Calculations on gaseous Nb(NMe2)4 (name: tetrakis(dimethylamido)niobium) with r2SCAN-D4//ωB97X-D3(BJ) (remark: not checked against measurements) yield an ionization energy without geometry relaxation of 5.43 eV and an ionization energy (adiabatic) of 4.70 eV.
Calculations on orthorhombic antipolar HfO₂ (space group No. 61, Pbca) containing magnesium on 3.12% of its cation sites and charge-balancing oxygen vacancies on 1.56% of its O sites (epitaxially strained to the (001) plane of the polar phase at -3% biaxial strain, in its own lowest-energy orientation, single Hf₃₁MgO₆₃ SQS) with LDA (remark: not checked against measurements) yield a relative energy with respect to the ferroelectric Pca2_1 film of -90.2 meV per formula unit.
Calculations on CH₂CHCHCH adsorbed on the Rh (111) facet with rev-vdW-DF2 yield a q_ads (Bader) of -0.26 e, a work function change upon adsorption at one adsorbate per 1.01 nm² of -0.67 eV and a highest harmonic wavenumber of the adsorbate of 3039 cm-1.
With HSE06, we obtain for silver subfluoride (Ag₂F) (space group P3̄m1, #164) (relaxed using the r2SCAN functional) a Fermi velocity averaged over the Fermi surface of 12.7 ×10⁵ m/s.
With LDA, we obtain for rutile TiO2 with 1 Ga for Ti and 1 P for Ti in 8 formula units (lowest arrangement found, stress-free, space group P1, the ideal rutile cell's axes a ≤ b) (remark: the same calculation in r2SCAN+rVV10 missed its lab check; functionals give different space groups; the cell is polar, so this may be a frozen ferroelectric's response; undoped rutile TiO2 comes out much too soft) a soft-mode wavenumber along a of 37 cm-1, a frequency of the soft mode polarized along b of 37 cm-1, a soft-mode frequency (E ∥ c) of 141 cm-1, a relative contribution of the soft mode to the lattice dielectric constant along a of 0.15, a soft-mode fraction of the ionic dielectric constant along b of 0.16 and a fraction of the c-axis ionic permittivity due to the soft mode of 0.26.
Calculations on the gas-phase reaction Rh(acac)(cod) → Rh(cod) + acac (acac: acetylacetonato, cod: 1,5-cyclooctadiene) with r2SCAN-D4//PBE0-D3(BJ) (remark: not checked against measurements) yield a BDE_298 of 429.3 kJ mol⁻¹.
With r2SCAN ΔSCF on HSE06 geometries, we obtain for an O atom (bonded to 2 Si at 1.61 to 1.62 Å with an angle of 158°; 3.3 Å from the defect's centre; 0.7 Å into the amorphous SiO2 from the interface) at an N dangling bond (backed by two Si) with O in place of the N (charge 0; 1.9 Å into the amorphous SiO2 from the interface) in a stack of crystalline Si(001) with a nitrided SiO₂ overlayer (remark: atoms' shifts narrowly missed their lab check; one small model of the interface) a ΔE_B(O 1s) relative to the same atom in the defect-free system of -0.14 eV.
With PBE0-D3(BJ)/SMD//B3LYP-D4, we obtain for the aqueous cleavage of the Si-N bond of Si(NHSiH3)(OSiH3)(OH)-NHSiH3 (a cluster model of silicon oxynitride) by acid hydrolysis with H3O⁺ (3 further explicit waters, etchant at 1 mol/L, associative path) (remark: this method missed its lab check; ωB97M-V's Si-N barriers are far below those from measured etch rates) a ΔG‡ at 25 °C (maximum rise in G from the reactants or any prior minimum) of 53.4 kJ mol⁻¹ and a log10 of the pseudo-first-order Eyring rate constant per bond in s⁻¹ at 25 °C and 1 mol/L etchant of 3.4.
Calculations on scission of SiHN(CH₃)₂* into SiN(CH₃)₂* and H* on Si-terminated MnP-type RhSi(011) (cell axes ordered b < a < c) with harmonic transition-state theory on rev-vdW-DF2 (remark: this method missed its lab check on barriers) yield a log₁₀ of the forward rate constant k_f (s⁻¹) at 200 °C of 6.7, a log₁₀ of the forward rate constant k_f (s⁻¹) at 300 °C of 8.1, a log₁₀ of the forward rate constant k_f (s⁻¹) at 400 °C of 9.0 and a common logarithm of the rate constant of the back reaction in s⁻¹ per site, at 300 °C and unit coverages of 11.0.
With ωB97M-V/SMD//B3LYP-D4 with 12 explicit outer waters plus a DLPNO-CCSD(T) correction found without them, we obtain for the aqueous-phase deprotonation step [TiCl₃(OH)(H₂O)₂] → [TiOCl₃(H₂O)₂]⁻ + H⁺ (remark: the same calculation in ωB97M-V/SMD missed its lab check; the method's mean absolute error on like measurements is 1.9 log units) an acid dissociation constant (pKa) at 25 °C of -3.1.
Calculations on Ir(111) under a methylated silica monolayer that faces it with 2 methyl groups and 2 hydroxyl groups per Si8O12 cell (a proxy for a low-k dielectric) with rev-vdW-DF2 (remark: not checked against measurements; an idealized interface) yield an interfacial work of adhesion of 0.202 J/m².
With RPBE//r2SCAN+rVV10, we obtain for the removal of one surface atom as CuI(g) on initially bare Cu(111), after adsorbing 4.6 I per nm² (0.66 nm² cell) (remark: not checked against measurements; an upper bound) an E_removal (easiest site found, any ligands from the surface) of 2.84 eV.
Calculations on an ordered monolayer of the phosphonic acid C11H26NO3P (R-PO(OH)2 → RPO3H* + ½ H2, R = 11-aminoundecyl) on adsorbate-free Ru(0001) surface with r2SCAN+rVV10 on rev-vdW-DF2 geometries (remark: not checked against measurements; a small difference, which magnifies errors) yield an energy change per molecule added on taking the packing density from 3.17 to 3.97 per nm² (negative if energy is released) of -3.8 eV and an energy change per molecule added on taking the packing density from 3.97 to 4.54 per nm² (negative if energy is released) of -4.2 eV.
Calculations on a Ga atom (in CH3Ga; bonded to C, and to 2 N and Al of the surface) of reacted GaMe3 (split into CH3Ga (on Al and N) and 2 × CH3 (on Al)) on bare AlN(10-10) (coverage 1.08 per nm²) with r2SCAN ΔSCF on r2SCAN+rVV10 geometries (remark: its lab check passed, but had no case like this; its calibration, in a metal, may not carry over; other products may be lower) yield a Ga 2p3/2 core-level binding energy (CLBE, from the surface's pre-adsorption vacuum level, aligned to one measured peak) of 1122.98 eV.
Calculations on gaseous La(SiH3)Cl2 (name: dichloro(silyl)lanthanum) with binary-encounter-Bethe (BEB) theory on Hartree-Fock orbitals with an ωB97M-V threshold (remark: not checked against measurements; Hartree-Fock's electronic state may differ from DFT's) yield a total electron-impact ionization cross section at 10 eV of 0.448 Å², a total electron-impact ionization cross section at 12 eV of 1.02 Å², a total electron-impact ionization cross section at 15 eV of 3.70 Å², a total electron-impact ionization cross section at 20 eV of 7.85 Å², a total electron-impact ionization cross section at 30 eV of 12.6 Å² and a total electron-impact ionization cross section at 50 eV of 16.0 Å².
With rev-vdW-DF2, we obtain for N₂H₄* → NH₂NH* + H* on Cp-precovered Mo(110) (2.3 Cp/nm²) (simulation cell of 1.75 nm² in the surface plane) (remark: this method missed its lab check on clean surfaces' barriers; the barrier may be too high, as the path starts above the reactants' lowest state) a transition-state energy relative to the adsorbed reactant of 0.57 eV and an E_a of the reverse step, with the products adsorbed apart as the reference of 2.01 eV.
Calculations on Ta2Be (space group I4/mcm) (r2SCAN structure) with PBEsol yield a Fermi velocity averaged over the Fermi surface of 4.09 ×10⁵ m/s.
Calculations on P21/c Hf₀.₅Zr₀.₅O₂ with 12.5% of the cations replaced by Sc and 12.5% by Ta (0 GPa, Hf₁₂Zr₁₂Sc₄Ta₄O₆₄ quasirandom supercell, single configuration) with r2SCAN+rVV10 (remark: not checked against measurements) yield a shortest axis of the pseudocubic unit cell of 5.081 Å, an intermediate axis length of the pseudocubic unit cell of 5.181 Å and a long-axis lattice parameter of the pseudocubic cell of 5.248 Å.
Calculations on the breaking of the Si–O bond by aqueous H₃PO₄ in a Si(OSiH₃)₂(NH₂)-OSiH₃ cluster representing silicon oxynitride (plus 3 explicit H2O, etchant conc. 1 M, proceeding associatively on a path other than the lowest found) with ωB97M-V/SMD//B3LYP-D4 (remark: this method missed its lab check) yield a ΔG‡ at 25 °C (maximum rise in G from the reactants or any prior minimum) of 58.0 kJ mol⁻¹.
Calculations on a Si dangling bond with three C back bonds near the interface of SiO₂ on 4H-SiC{0001} polar faces (0.8 Å into the 4H-SiC from interface 1, the Si face, (0001), of 4H-SiC against SiO2, total charge +1, reaction: Si-H + H on an anion → bare Si + H2) with HSE06 (remark: one path at one site in one model; the H2 is bound to the site; this method missed its lab check) yield an energy of the initial state relative to the neutral dangling bond alone, H2 in the gas and a hole at the valence edge of 4H-SiC of -1.99 eV, an energy of the transition state relative to the neutral dangling bond alone, H2 in the gas and a hole at the valence edge of 4H-SiC of -1.08 eV and an energy of the final state relative to the neutral dangling bond alone, H2 in the gas and a hole at the valence edge of 4H-SiC of -1.41 eV.
With r2SCAN+rVV10, we obtain for the band of the bend of OH bonded to Si (mixed with the motion of the slab's own bonds; Si-O stretch of OH bonded to Si; 2 modes per cell) at the reacting site before the step O-H* + RuCp2 → O-Ru(C5H5)* + CpH on (101) surface of α-cristobalite SiO₂ with 4.9 Q³ silanols/nm² (lateral cell size 1.6 nm²) (remark: not checked against measurements) an IR intensity per cell from the dynamic dipole normal to the surface of 2.3 km/mol.
With vdW-DF2, we obtain for imidazole adsorbed on bare TiN(100) (0.86 intact molecules per nm²) (remark: the same calculation in r2SCAN+rVV10 missed its lab check) an E_ads (negative for stable adsorption) of -0.96 eV.
With ωB97M-V//ωB97X-D3(BJ), we obtain for the gas-phase dissociation c-Si6H12 → H11Si6 (SMILES [SiH]1[SiH2][SiH2][SiH2][SiH2][SiH2]1) + H (parent molecule: cyclohexasilane) (remark: not checked against measurements) a bond dissociation energy at 0 K of 3.64 eV.
Calculations on gaseous In(AsH3)⁻ (triplet, anion of: (arsine)indium) with ωB97X-D3(BJ) yield an In–As separation of 2.857 Å.
Calculations on the O knock-on in Hf1 O2 (monoclinic baddeleyite structure, axes a < b < c, β = 99°, bonded to 4 Hf, 192-atom cell at 0 K, kicked along [0.99 -1 -0.94], 71° from pointing at a bonded neighbour, on a line that passes 0.1 Å from the O atom 3.6 Å ahead) with r2SCAN molecular dynamics (remark: may be off, as a trajectory didn't conserve energy well) yield a peak kinetic energy of the most energetic secondary recoil for a primary recoil of 13.1 eV of 2.6 eV and a peak kinetic energy of the most energetic secondary recoil for a primary recoil of 14.3 eV of 2.4 eV.
With LAK on r2SCAN geometries, we obtain for a Ga atom (bonded to 4 O; 3.67 Å from the defect) at interstitial H (charge +1; as a hydroxyl; nearest metals In at 2.7 Å, In at 2.7 Å, Ga at 2.8 Å, In at 2.8 Å and In at 2.9 Å) in amorphous indium-gallium oxide (1:1 In:Ga) (remark: such values missed their lab check; a learned potential made the glass; includes a lasting rearrangement of the glass) a ⁷¹Ga C_Q of -12.0 MHz.
With r2SCAN+rVV10, we obtain for the coincidence interface of RhAl(110) with O-terminated α-quartz SiO2(0001) (10:6 supercell match, relative rotation 0°, with the strain (0.9% and -1.1%) applied to SiO₂) (remark: the same calculation in r2SCAN missed its lab check; an idealized interface; a lower structure may exist; the partner has distorted; the bare oxygen-rich face may have a lower form) an interfacial work of adhesion of 5.23 J/m².
Calculations on the reaction HCl(g) → HCl(surface, split or whole) on wurtzite ZnO(0001), hydroxylated (5.6 bridging OH nm⁻²), after HCl uptake of 3.7 nm⁻² (lateral cell area of 1.08 nm²) with HSE06//r2SCAN+rVV10 (remark: not checked against measurements; a rebuilt layer, which a real surface needn't reach; the polar slab has an unscreened field) yield a mean energy of reaction for building up this coverage from zero of -1.97 eV and a mean energy of reaction for raising the coverage from 1.9 per nm² to this value of -1.73 eV.
Calculations on solid Mo(C20H30Si)H2 (C20H30Si has SMILES Cc1c(C)c(C)[c-]([Si](C)(C)[c-]2c(C)c(C)c(C)c2C)c1C) (molecular crystal, P1̄ symmetry, primitive-cell Z = 4, hypothetical structure with the W analogue as template) with rev-vdW-DF2 yield an average Mo–C bond length of 2.292 Å, a shortest intermolecular carbon–hydrogen contact distance of 2.58 Å, a min. intermol. H-H dist. of 2.01 Å and a min. intermol. C-C dist. of 3.57 Å.
Calculations on substitutional F at a top-layer Si site of the Si-terminated C54-TiSi₂(111) surface (unit cell with a < b < c, F leaves the site during geometry optimization) with rev-vdW-DF2 (remark: this method missed its lab check on pure metals; the clean surface is partly reconstructed) yield an incorporation energy of F in place of Si (F supplied by gaseous HF minus ½ H₂, displaced atom going to crystalline Si) of -0.91 eV and a segregation energy relative to the equivalent site 4.4 Å below the surface (negative if this site is favored) of -2.80 eV.
With LAK, we obtain for rhombohedral La1 Ni2 Si1 (space group R3̄m, #166) (remark: not checked against measurements) a ρ₀λ product along a (constant mean free path approximation) of 9.28 ×10⁻¹⁶ Ω m², a (ρ₀λ)_c, constant mean free path of 26.1 ×10⁻¹⁶ Ω m² and a (ρ₀λ)_avg, average over transport directions, constant mean free path of 11.8 ×10⁻¹⁶ Ω m².
Calculations on AlN (wurtzite), Zn content 25% and Si content 25% of cation sites (stress-free, single Al₂₄Zn₁₂Si₁₂N₄₈ special quasirandom structure, lowest-barrier path found without constraints for polarization reversal in 48 formula units) with PBEsol (remark: not checked against measurements) yield a polarisation switching barrier of 98.1 meV per formula unit.